La2Ti2O7 [Cmc21], -0.5% biaxial strain in the (010) plane by PBEsol (remark: without LO-TO splitting) → highest Γ-point phonon frequency 801 cm⁻¹